formula	space group	case	functional	remark	result
tetragonal TiCuAg₂Se₄	No. 82	-	PBEsol	-	E_form -0.36 eV per atom
trigonal Bi₄InSe₇	No. 164	(0001) plane strained biaxially by +1%	GFN1-xTB (tight binding)	-	strain energy 0.840 meV/atom; mean biaxial stress (tension positive) 0.662 GPa
Ba2Mg4PbSn3	P-4m2	-	PBEsol	-	E_form -0.51 eV per atom
CClP	I4mm	at 1.5 GPa	HSE06+D3	-	calculated band gap Eg 3.76 eV
monoclinic Al₂SSeTe	No. 8	-	vdW-DF2	-	polycrystalline transverse sound velocity 2.284 km s⁻¹; Debye temperature from elastic wave velocities 246.2 K
tetragonal PtPdSi	No. 129	-	MS-B86bl	-	average DOS within approximately ±0.2 eV of the Fermi level 0.270 states/eV per atom
orthorhombic V₂WTaS₈	No. 25	AFM, alternating (010) planes	HSE06+D3(BJ)	-	net magnetic moment μ 0.10 Bohr magnetons per atom
trigonal GaIn₆Sr₂	No. 164	with the lattice vectors of Sr₂In₆Sn	HSE06	-	calculated band gap Eg 0.00 eV
monoclinic Ag₃CuTi₄Zr₄	No. 8	-	MS-PBEl	-	average DOS within approximately ±0.4 eV of the Fermi level 0.767 states/eV per atom
rhombohedral ZrV₂MgO₆	No. 146	ferromagnetic configuration	r²SCAN	-	E_form -3.03 eV per atom
tetragonal GaV₄B	No. 124	-	PET-OMAD-S (machine-learned potential)	without LO-TO splitting	highest phonon wavenumber at q = 0 (without LO–TO splitting) 613 cm^-1
hexagonal ZnMn₃Ge₂	No. 191	-	r²SCAN	-	net magnetic moment μ 1.40 Bohr magnetons per atom